DFT results

Within r2SCAN, the hexagonal nickel monoselenide (11-20) surface is found to have an ionization potential (IP) of 5.51 eV.